{"formula": "ordered Ga0.25Al0.75P0.5As0.5", "sg": "Pm", "case": "+1.6% uniaxial strain along [001]", "xc": "PBEsol+SOC", "remark": "doubtful", "effective mass of electrons [m₀]": 0.33}
{"formula": "Sr2TiSnO6", "sg": "P4mm", "case": "+2.25% biaxial strain in the (001) plane, other dimensions held", "xc": "RPBE", "remark": "doubtful", "effective mass of electrons [m₀]": 0.73}
{"formula": "ordered GaTe0.25Se0.75", "sg": "P3m1", "case": "at 2 GPa", "xc": "PBE+D3(BJ)", "effective mass of electrons [m₀]": 0.31}
{"formula": "Zn3S2Se", "sg": "Cm", "xc": "vdW-DF2", "effective mass of electrons [m₀]": 0.12}
{"formula": "Lu2YSc3O9", "sg": "P3m1", "case": "+3% biaxial strain in the (0001) plane, other dimensions held", "xc": "AM05", "effective mass of electrons [m₀]": 1.46}
{"formula": "InAl2N3", "sg": "Cc", "case": "+1.5% biaxial strain in the (010) plane, other dimensions held", "xc": "LAK", "effective mass of electrons [m₀]": 0.26}
{"formula": "Sn3CdO4", "sg": "C2/m", "xc": "rev-vdW-DF2", "effective mass of electrons [m₀]": 0.66}
{"formula": "CsAu3O2", "sg": "P-3m1", "xc": "r2SCAN meta-GGA", "effective mass of electrons [m₀]": 1.02}
{"formula": "WMo3S4Se4", "sg": "Pm", "xc": "PBE+D3(BJ)", "remark": "doubtful", "effective mass of electrons [m₀]": 0.65}
{"formula": "ordered Hf0.4Zr0.2Ti0.4O2", "sg": "R3m", "xc": "r2SCAN meta-GGA", "effective mass of electrons [m₀]": 1.72}
{"formula": "TiSiO4", "sg": "Pnc2", "case": "-3% biaxial strain in the (001) plane", "xc": "r2SCAN meta-GGA", "effective mass of electrons [m₀]": 2.00}
{"formula": "Mg3Zn3S5Se", "sg": "P3m1", "case": "-0.75% uniaxial strain along [11-20]", "xc": "DFT (PBE)", "effective mass of electrons [m₀]": 0.20}
{"formula": "KBiZr2O6", "sg": "Pmm2", "case": "+1.2% uniaxial strain along [010]", "xc": "DFT (PBE)", "remark": "doubtful", "effective mass of electrons [m₀]": 1.32}
{"formula": "CdRh2O4", "sg": "Fd-3m", "xc": "DFT (PBEsol)", "effective mass of electrons [m₀]": 0.50}
{"formula": "In4Ga2P3As3", "sg": "Cm", "case": "-0.5% biaxial strain in the (001) plane", "xc": "optB86b-vdW", "remark": "doubtful: the gap is so narrow that the bands may be inverted", "effective mass of electrons [m₀]": 0.02}
{"formula": "InSe", "case": "two-dimensional (2D) nanosheet, +2% uniaxial strain along a shortest lattice vector", "xc": "LDA (VWN)", "effective mass of electrons [m₀]": 0.31}
{"formula": "ordered Si0.5Ge2.5N4", "sg": "Pm", "case": "-0.75% uniaxial strain along [001]", "xc": "DFT (PBEsol)", "effective mass of electrons [m₀]": 0.29}
{"formula": "ordered In1.5Ga0.5S3", "sg": "R3", "case": "+1.5% biaxial strain in the (0001) plane", "xc": "DFT (PBEsol)", "remark": "doubtful: the gap is so narrow that the bands may be inverted", "effective mass of electrons [m₀]": 0.06}
{"formula": "MgCdHfGeO6", "sg": "R3", "xc": "DFT (PBEsol)", "effective mass of electrons [m₀]": 0.33}
{"formula": "orthorhombic MgSiN2", "sg": "Pna21", "case": "+2% biaxial strain in the (010) plane", "xc": "DFT (PBEsol)", "effective mass of electrons [m₀]": 0.34}
{"formula": "TlMgLaMoO6", "sg": "F-43m", "xc": "DFT (PBE)", "effective mass of electrons [m₀]": 0.98}
{"formula": "Pb2CaI6", "sg": "P3m1", "xc": "PBE+D3(BJ)", "effective mass of electrons [m₀]": 0.35}
{"formula": "AgNO2", "sg": "Imm2", "case": "+2.4% uniaxial strain along [100]", "xc": "rVV10", "effective mass of electrons [m₀]": 1.70}
{"formula": "ferroelectric orthorhombic HfO2", "xc": "r2SCAN meta-GGA", "effective mass of electrons [m₀]": 1.88}
{"formula": "MnSe", "sg": "R-3m", "case": "+2% biaxial strain in the (11-20) plane, other dimensions held", "xc": "DFT (PBEsol)", "remark": "doubtful", "effective mass of electrons [m₀]": 1.30}
{"formula": "WSeS", "sg": "P-6m2", "case": "+2.4% biaxial strain in the (0001) plane, other dimensions held", "xc": "GFN1-xTB (tight binding)", "remark": "doubtful", "effective mass of electrons [m₀]": 1.18}
{"formula": "LaHf2TaO8", "sg": "I-4", "case": "on the lattice of LuHf2TaO8", "xc": "DFT (PBEsol)", "remark": "doubtful", "effective mass of electrons [m₀]": 1.80}
{"formula": "GeSiN2O", "sg": "Cc", "xc": "DFT (PBEsol)", "effective mass of electrons [m₀]": 0.43}
{"formula": "CaPbHfTiO6", "sg": "Pm", "case": "at 12 GPa", "xc": "WC", "remark": "doubtful: the cells may differ in a second way, such as a distortion that only some of them made, so their differences needn't come from the stated change", "effective mass of electrons [m₀]": 0.70}
{"formula": "ordered Mg0.5Cd0.5WO4", "sg": "P2", "case": "+1.2% uniaxial strain along [001]", "xc": "MS2", "effective mass of electrons [m₀]": 2.87}
{"formula": "Al6PAs5", "sg": "Cm", "xc": "DFT-LDA", "remark": "doubtful", "effective mass of electrons [m₀]": 0.37}
{"formula": "LaBiAl2O6", "sg": "P-3m1", "xc": "DFT (PBEsol)", "effective mass of electrons [m₀]": 0.46}